Within r2SCAN, BiTe2 (C2/m) is found to have a mean distance from the Bi site to its 5 nearest neighbours of 3.123 Å.